| formula | case | functional | remark | thermochemical threshold at 0 K [eV] |
|---|---|---|---|---|
| loss of I⁻ from RuI₂(CO)₄ on gas-phase electron attachment to leave neutral RuI(CO)₄ | - | r²SCAN-D4//ωB97X-D3(BJ) | not checked against measurements | -0.94 |
| gas-phase dissociative electron attachment e⁻ + GeMeCl2 → GeMeCl⁻ + Cl | - | ωB97M-V//ωB97X-D3(BJ) | not checked against measurements | 1.60 |
| the gas-phase dissociative ionization e⁻ + c-C3F6O → C2F3O (SMILES F[C]1OC1(F)F) + CF3⁺ + 2 e⁻ | parent molecule: hexafluoropropylene oxide | B2GP-PLYP-D3(BJ)//ωB97X-D3(BJ) | this method's mean absolute error is over its lab check's limit | 13.15 |
| gas-phase dissociative electron attachment e⁻ + HfCl3(Me-amd) → HfCl3⁻ + Me-amd | Me-amd: N,N'-dimethylacetamidinato | ωB97M-V//ωB97X-D3(BJ) | not checked against measurements | 3.87 |